## PtRh2Te6 (space group P-31m)
r²SCAN+rVV10 results
interband part of Im ε(ω) at a photon energy of 3 eV: 13
interband part of Im ε(ω) at a photon energy of 5 eV: 5.6

## monoclinic Mg2Pd2Zn3 (space group C2/m, #12)
r²SCAN results
interband part of Im ε(ω) at a photon energy of 3 eV: 6.9
interband part of Im ε(ω) at a photon energy of 5 eV: 3.8

## BaPd3AsP (space group Cmcm)
r²SCAN results
interband part of Im ε(ω) at a photon energy of 3 eV: 9.8
interband part of Im ε(ω) at a photon energy of 5 eV: 6.3

## rhombohedral HgSbAs (space group R3m, #160)
r²SCAN+rVV10 results
interband part of Im ε(ω) at a photon energy of 0.5 eV: 0.00
interband part of Im ε(ω) at a photon energy of 0.75 eV: 0.10
interband part of Im ε(ω) at a photon energy of 1 eV: 5.4
interband part of Im ε(ω) at a photon energy of 1.25 eV: 6.4
interband part of Im ε(ω) at a photon energy of 1.5 eV: 7.3
interband part of Im ε(ω) at a photon energy of 2 eV: 13